Simulation summary

- surface step NH<sub>3</sub>* + Cl* → NH<sub>2</sub>* + HCl* on the Al-terminated (110) surface of D0_23 ZrAl<sub>3</sub>: rev-vdW-DF2 (remark: this method missed its lab check) activation energy E<sub>a</sub> (reference: reactants adsorbed separately) 1.55 eV